DFT results

* Au2CuSb in P4/mmm: PET-MAD-S 1.6 (machine-learned potential) atomic volume 18.3 Å³ per atom
* Ag3In2 in C2/m: PBEsol (remark: without LO-TO splitting) maximum zone-center phonon frequency (no LO-TO splitting) 190 cm^-1
* YbPt5 in Cm: r²SCAN N(E) within ~0.4 eV of EF 0.882 states/eV per atom
* Co8ZnInAl6 in Fmmm: optPBE-vdW calculated band gap 0.00 eV
* K2S3 (potassium trisulfide) in Cmc21, under uniaxial strain of +1.6% in the [100] direction: evGW0@r²SCAN calculated minimum direct energy gap 3.500 eV
* In2HfC in P63/mmc: r²SCAN elastic constant C33 185.5 GPa, elastic constant C44 28.50 GPa, νH 0.338, polycrystalline longitudinal sound velocity 4.015 km/s, S-wave velocity of the polycrystalline material 1.985 km/s, Debye temperature derived from elastic moduli 251.0 K
* Hf4Zr2GaBi2 in Amm2: LDA atomic volume 21.2 Å³ per atom
* Ru2CoNi2Al3 in R3m, +3% uniaxial strain along [1-100]: LDA N(E) within ~0.2 eV of EF 0.812 states/eV per atom, spin polarization near the Fermi level -37.51 %, maximum site-projected spin moment 1.481 μB
* Hf2Ti4AuSb in Pm: PBEsol E_f -0.38 eV per atom
* LiTlO in C2/m: MACE-MPA-0+D3(BJ) (machine-learned potential) atomic volume 16.1 Å³ per atom
* CsIF2 in R-3m: r²SCAN calculated minimum direct energy gap 3.054 eV
* Ti2Cr2CN3 in Cmm2, under uniaxial strain of +1.5% in the [001] direction: HSE06 maximum site-projected spin moment 2.694 μB
* CdO (cadmium oxide) in Fm-3m, +1.6% biaxial strain in (001), no Poisson relaxation: r²SCAN+D4 N(E) within ~0.2 eV of EF 0.073 states/eV per atom
* Se2S in C2: BLYP+D3 atomic volume 27.4 Å³ per atom
* HfTiGe2O8 in Imm2, +1.5% biaxial strain in the (001) plane: optB88-vdW calculated band gap 1.56 eV
* Zn4S2SeTe in Pm, -2.4% biaxial strain in (001), no Poisson relaxation: LDA hole effective mass mh* harmonically averaged over directions 0.285 m_0